Computed values

AsTaBr8 [#10]; PBE+D3(BJ); me* 0.46 m0
ordered Al0.125Sc0.75In0.125N [#12]; WC; me* 0.28 m0